Calculated properties

## tetragonal La1 O2 Sc1 Te1 in I4mm
GGA-PBEsol results
computed direct band gap: 1.647 eV